First-principles data

Experimentally, RbClO4 (orthorhombic) has a refractive index of 1.4701 (at 589 nm, single value). Calculations on high-temperature cubic rubidium perchlorate with r²SCAN yield a largest electrons' part of the Pockels coefficient of 0.48 pm/V and a refractive index of 1.437. Calculations on Y3VO7 (C2221) with r²SCAN yield a largest electrons' part of the Pockels coefficient of 0.16 pm/V. Calculations on SrNbO2N (Ima2) with r²SCAN yield a largest electrons' part of the Pockels coefficient of 4.16 pm/V. Calculations on BaAgInF6 (P312) with r²SCAN yield a largest electrons' part of the Pockels coefficient of 0.22 pm/V. With r²SCAN, we obtain for CaTi2F10 (C2) a largest electrons' part of the Pockels coefficient of 0.17 pm/V. Calculations on CaGa2O4 (Ama2) with r²SCAN yield a largest electrons' part of the Pockels coefficient of 0.54 pm/V. Calculations on Ba2SrTi3O9 (Cmm2) with r²SCAN yield a largest electrons' part of the Pockels coefficient of 1.99 pm/V. Calculations on Sr3LaTa3O12 (R3m) with r²SCAN yield a largest electrons' part of the Pockels coefficient of 0.37 pm/V. Calculations on CaZn3O4 (Amm2) with r²SCAN yield a largest electrons' part of the Pockels coefficient of 1.34 pm/V. With r²SCAN, we obtain for LaInOSe2 (Aem2) a largest electrons' part of the Pockels coefficient of 0.74 pm/V. With r²SCAN, we obtain for potassium zinc phosphate (KZnPO4) (Pna21) a largest electrons' part of the Pockels coefficient of 0.56 pm/V. Calculations on ZrSnGe2O7 (C2) with r²SCAN yield a largest electrons' part of the Pockels coefficient of 1.61 pm/V.